DFT results

We ran HSE06 on LaC8 (P6/mmm) and found that its density of states within about 0.2 eV of the Fermi level is 0.152 states/eV per atom.

We ran r2SCAN+SOC on a (010)-oriented surface of Hf3Mo2Pd (No. 65) (film thickness 20.6 Å) and found that its density of states within about 0.2 eV of the Fermi level is 0.965 states/eV per atom.